First-principles data

* amorphous In-Ga-Zn oxide (In:Ga:Zn = 2:2:1), O atom (bonded to 1 In, 1 Ga and 2 Zn; 3.49 Å from the defect) at interstitial H (charge +1; as a hydroxyl; nearest metals Ga at 2.3 Å, Ga at 2.5 Å, Ga at 2.5 Å, In at 2.6 Å and Zn at 3.0 Å): LAK on r²SCAN geometries (remark: such values missed their lab check; a learned potential made the glass) ¹⁷O NMR quadrupolar coupling parameter C_Q 2.62 MHz
* gas-phase reaction Al(N(CH3)2)(CH3)2 → AlH(CH3)2 + CH3NCH2: r²SCAN-D4//PBE0-D3(BJ) (remark: the same calculation in ωB97M-V missed its lab check on main-group barriers; the saddle lies below the separated products) ΔH‡_298 (single step) 146.7 kJ/mol
* CoSi2 [Fm-3m], free-standing 1.84 nm thick (111) film, 18 atomic layers, both faces Si-terminated and cut 0.77 Å above the next Co layer: PBEsol on rescaled r²SCAN geometries (remark: this method missed its lab check on elements' work functions) Φ 5.15 eV
* amorphous Al$_2$O$_3$ surface with an OH density of 7.2 nm⁻², MoOF4 adsorbed, 1.11 nm² cell: r²SCAN+rVV10 (remark: one patch of a glass that a learned potential made; the reference surface relaxed to a lower form; the slab has a lower form) minimum F(molecule)–Al(surface) distance 1.79 angstrom, minimum Mo(molecule)–O(surface) distance 1.92 angstrom, minimum O(molecule)–H(surface) distance 2.12 angstrom, adsorption-induced elongation of the molecule's longest-stretched Mo-F bond 18 %, adsorbate net charge from Bader analysis -0.47 e